First-principles data

crystal; symmetry; case; theory; remark; result
γ-TiCu; -; shear strain of +1.5% between the [100] and [001] directions; HISS; -; theoretical band gap 0.0 eV
SrPb₃O₄; Pm; -; r2SCAN+rVV10; -; ΔE_f -1.7 eV/atom
Ba₄SbBr₅; Immm; -; vdW-DF-cx; -; electron effective mass 0.40 mₑ
TiMo3S6Te2; P3m1; on the lattice of ZrMo3S6Te2; rVV10; -; lowest optical phonon frequency at Γ (imaginary shown as negative) 12.39 cm^-1
CaPdO₃; C2/m; -; r2SCAN+D3(BJ)-ATM; -; static relative permittivity 21
GeSi₅; Imm2; uniaxially strained by +3% along [001]; LDA+SOC; -; theoretical E_g^dir 1.012 eV
Ta₄W₃; I4/mmm; -; EAM (force field); -; lowest optical phonon frequency at Γ (imaginary shown as negative) 70.26 cm^-1
HfV₂MoO₆; R3; -; DFT-PBEsol; doubtful; magnetic moment 0.2 μ_B/atom